Calculated properties

crystal; symmetry; system; method; calculated min. direct gap [eV]
monoclinic Rb2CsKAg4S4; C2/m; +2% biaxial strain in the (100) plane; PBEsol+D3(BJ); 0.264